Simulation summary

According to DFT-LDA, hexagonal PdS in P63/mmc (+2% biaxial (0001) strain at constant perpendicular cell length) (remark: doubtful) has an average Fermi velocity of 3.684 10⁵ m/s. According to r2SCAN meta-GGA, tetragonal Rh2CrAg in P4/mmm has an average Fermi velocity of 4.206 10⁵ m/s, a Poisson's ratio νH in the Hill approximation of 0.328, a speed of sound (longitudinal, polycrystalline) of 5.269 km s⁻¹, a polycrystalline shear wave velocity of 2.664 km s⁻¹ and a θD from elastic constants of 368.6 K. According to r2SCAN meta-GGA, AuCu3-type Sn3Y in Pm-3m has an average Fermi velocity of 7.629 10⁵ m/s. At the DFT-LDA level, L10 RhTi (+1.5% uniaxial strain parallel to [001]) shows an average Fermi velocity of 3.636 10⁵ m/s, a strain energy per atom of 1.652 meV/atom and a uniaxial normal stress (compression negative) of 2.341 GPa. According to WC, rhombohedral BiCdSeS in R3m (remark: doubtful) has an average Fermi velocity of 6.119 10⁵ m/s. According to WC, rhombohedral GaHf2C in R3m (at 4 GPa) has an average Fermi velocity of 5.802 10⁵ m/s. At the GGA-PBEsol level, orthorhombic Ni3Cr in Pmmm (+1.5% biaxial (001) strain at constant perpendicular cell length) shows an average Fermi velocity of 2.394 10⁵ m/s, a maximum site-projected spin moment of 0.000 μ_B, a strain energy per atom of 7.884 meV/atom, a half-trace of the in-plane stress tensor (compression negative) of 8.312 GPa and an electron spin polarization in an energy window around EF of 6.24 %. At the MS2 level, cubic CuTa in Pm-3m (remark: doubtful) shows an average Fermi velocity of 3.612 10⁵ m/s. At the vdW-DF3-opt1 level, cubic GaSn3 in Pm-3m (lattice parameters set to Cu3Ga values) (remark: doubtful) shows an average Fermi velocity of 14.28 10⁵ m/s. At the DFT-LDA level, VFeCoGa in F-43m (+1.6% uniaxial strain along [001]) shows an average Fermi velocity of 1.447 10⁵ m/s, a strain energy per atom of 0.549 meV/atom and a uniaxial normal stress (compression negative) of 0.507 GPa. At the OFR2 level, cubic SnTi3 in Pm-3m (under +2.25% shear between [110] and [001]) (remark: doubtful) shows an average Fermi velocity of 1.846 10⁵ m/s. According to r2SCAN meta-GGA, L12-ordered CuAu3 has an average Fermi velocity of 8.969 10⁵ m/s. At the rSCAN level, TiNi2Pt in P4/mmm (+3% biaxial strain in the (001) plane, other dimensions held) shows an average Fermi velocity of 1.871 10⁵ m/s. At the TM level, TaNiGa2 in P4/mmm (remark: doubtful) shows an average Fermi velocity of 4.268 10⁵ m/s. At the SOGGA11 level, tetragonal GaNi3 in I4/mmm (-0.75% uniaxial strain parallel to [110]) shows an average Fermi velocity of 1.602 10⁵ m/s, a strain energy per atom of 0.437 meV/atom and a uniaxial normal stress (compression negative) of -0.890 GPa. According to HSE06 hybrid DFT, cubic MoTa in Fd-3m (lattice parameters set to WMo values) (remark: doubtful) has an average Fermi velocity of 7.810 10⁵ m/s.